Calculated properties

According to r²SCAN+rVV10, the reaction Si-H* + Hf(NEtMe)4 → Si-NEtMe* + HfH(NEtMe)3 (Hf(NEtMe)4 = tetrakis(ethylmethylamido)hafnium) on α-cristobalite SiO2(101) with 4.9 Si-H per nm² (1.63 nm² cell) (remark: this method missed its lab check on barriers; an unconfirmed saddle) has a transition-state energy relative to the adsorbed state of 0.49 eV and a transition-state energy relative to the separated reactants of -0.20 eV.
According to r²SCAN+rVV10, the reaction imidazole → C3H3N2* + H* (by C-H scission) on clean ruthenium (0001) surface (1.01 nm² cell) (remark: this method missed its lab check on barriers; a lower path may exist) has a transition-state energy relative to the adsorbed state of 0.43 eV and a transition-state energy relative to the separated reactants of -1.61 eV.
According to rev-vdW-DF2//r²SCAN+rVV10, the reaction [C4H9S]* + MoO2(acac)2 → acac* + [C4H9S]MoO2(acac) (MoO2(acac)2 = bis(acetylacetonato)dioxomolybdenum) at a full inhibitor layer of butanethiol (bound by BuSH → C4H9S* + ½ H2; 5.6 per nm²), less one molecule per cell, on bare TiN(100) (1.78 nm² cell) (remark: not checked against measurements; a higher saddle may lie on the way; a structure isn't fully relaxed; from a constrained structure, not a true saddle; its electronic state is in doubt; the reference layer relaxed to a lower form) has a transition-state energy relative to the adsorbed state of 3.67 eV.
According to RPBE//r²SCAN+rVV10, the reaction Ru(chd)(CO)3 → RuC9H8O3* (in which its C bonds to the surface's N; Ru(chd)(CO)3 = tricarbonyl(1,3-cyclohexadiene)ruthenium) on bare cubic TaN(100), distorted (1.54 nm² cell) (remark: r2SCAN+rVV10 missed its lab check on barriers; a structure isn't fully relaxed; its electronic state is in doubt; the ideal slab's distortion is peculiar to this cell) has a transition-state energy relative to the adsorbed state of 0.91 eV and a transition-state energy relative to the separated reactants of 0.50 eV.
At the r²SCAN+rVV10 level, the reaction Si-H* + PH2(tBu) → Si-PH(tBu)* + H2 (PH2(tBu) = (tert-butyl)phosphine) on Si<sub>0.5</sub>Ge<sub>0.5</sub>(100)-2×1 surface with one hydrogen atom bonded to each end of every dimer (1.22 nm² cell) (remark: this method missed its lab check on barriers; one random arrangement of the alloy) shows a transition-state energy relative to the adsorbed state of 1.81 eV and a transition-state energy relative to the separated reactants of 1.46 eV.
According to HSE06-D3(BJ)//r²SCAN+rVV10, the reaction N-H* + Al(iBu)3 → N-Al(iBu)2* + isobutane (Al(iBu)3 = triisobutylaluminium) on amorphous Si<sub>3</sub>N<sub>4</sub> with 4.3×10¹⁴ cm⁻² NH<sub>2</sub> and 4.3×10¹⁴ cm⁻² NH (2.33 nm² cell) (remark: r2SCAN+rVV10 missed its lab check on barriers; a lower path may exist; its edge-sharing tetrahedra may be unusually reactive; one patch of a glass that a learned potential made; the slab has a lower form) has a transition-state energy relative to the adsorbed state of 1.18 eV and a transition-state energy relative to the separated reactants of -0.97 eV.
According to optB88-vdW//r²SCAN+rVV10, the reaction MoOCl(μ-O)* + H2 → MoHO(μ-O)* + HCl on Si(100)-(2×1), with one H on each dimer atom, carrying the product of Si-H* + MoO2Cl2 → Si-MoO2Cl* + HCl (with one of its O inserted into a bond of the surface) (1.18 nm² cell) (remark: not checked against measurements; a barrierless path may exist; a lower path may exist; a spin crossing wasn't calculated; the precursor's own reaction is doubtful) has a transition-state energy relative to the adsorbed state of 1.40 eV.
According to HSE06-D3(BJ)//r²SCAN+rVV10, the reaction C3H7O* + H2O → iPrOH + OH* at a full inhibitor layer of isopropanol (bound by iPrOH + OH* → C3H7O* + H2O; 5.0 per nm²) on amorphous HfO2 with 6.7 OH per nm² (1.19 nm² cell) (remark: r2SCAN+rVV10 missed its lab check on layers' densities and losses; an unconfirmed saddle; one patch of a glass that a learned potential made; the top comes before the co-reactant splits) has a transition-state energy relative to the adsorbed state of 0.83 eV and a transition-state energy relative to the separated reactants of 0.11 eV.
According to ωB97M-V//r²SCAN+rVV10, the reaction C10H23OSi* + H2 → C10H24OSi + H* at a full inhibitor layer of (dimethylamino)dimethyl(octyl)silane (bound by SiMe2(nOct)(NMe2) + H* → SiC10H23* + C2H7N; 2.7 per nm²) on amorphous Al<sub>2</sub>O<sub>3</sub> film surface with an areal OH density of 7.2/nm² (1.11 nm² cell) (remark: r2SCAN+rVV10 missed its lab check on layers' densities and losses; crowded by its periodic images; includes a surface proton's move; one patch of a glass that a learned potential made; the slab has a lower form) has a transition-state energy relative to the adsorbed state of 1.94 eV.
According to r²SCAN+rVV10, the reaction Ru(dmbd)(CO)2* + H2 → Ru(dmbd)(CO)2(H2) (which leaves the surface) on wurtzite CoO(0001) with 5.7 bridging OH per nm² (a model of cobalt's native oxide), carrying the product of Ru(dmbd)(CO)3 → Ru(dmbd)(CO)2* + CO (1.40 nm² cell) (remark: not checked against measurements) has a transition-state energy relative to the adsorbed state of 1.13 eV and a transition-state energy relative to the separated reactants of 1.01 eV.
According to optB88-vdW//r²SCAN+rVV10, the reaction Ru(dmbd)(CO)2* + H2 → RuH(CO)2(dmbd·H)* on amorphous MoO3 with 4.1 OH per nm² (a model of molybdenum's native oxide), carrying the product of Ru(dmbd)(CO)3 → Ru(dmbd)(CO)2* + CO (1.46 nm² cell) (remark: not checked against measurements; from a constrained structure, not a true saddle; its electronic state is in doubt; one patch of a glass that a learned potential made; the precursor's own reaction is doubtful) has a transition-state energy relative to the adsorbed state of 0.75 eV and a transition-state energy relative to the separated reactants of 0.84 eV.
At the rev-vdW-DF2//r²SCAN+rVV10 level, the reaction O-H* + MoO2Br2 → O-MoO2Br* + HBr on OH-terminated disordered RuO<sub>2</sub> layer on Ru(0001) at 3.8 OH/nm², modelling native ruthenium oxide (1.57 nm² cell) (remark: r2SCAN+rVV10 missed its lab check on barriers; includes a change of the surface's moments; its electronic state is in doubt; one patch of a glass that a learned potential made; the adsorbed molecule has a nearly broken bond) shows a transition-state energy relative to the adsorbed state of 0.83 eV.